Formula  System  Method  Remark  Minimum adsorbate–surface C–Al distance [Å]  Length of the longest C-H bond within the adsorbed species [Å]  Internal C-C bond length of the adsorbate [Å]
C2H4 adsorbed on Al-terminated θ-CuAl2(001) precovered with 10.9 N per nm²  1.46 nm² cell  rev-vdW-DF2  the surface itself rearranges; may include a further rebuilding of the surface  2.00  1.11  1.57